First-principles data

When a N–N defect pair (N$_\text{i}$–N$_\text{Si}$) in Si (C2 geometry, q = 0) is calculated with r2SCAN, the mean bond length d_N–Si from the second N of the defect pair to its 3 nearest Si atoms (64-atom host supercell, 1×1×1 k-mesh) is 1.798 Å, the mean separation of one of the defect's two nitrogen atoms from 3 neighbouring silicon atoms in a cell of 64 lattice sites sampled at one k-point is 1.799 Å and the total magnetic moment (spin contribution) is 0 μ_B.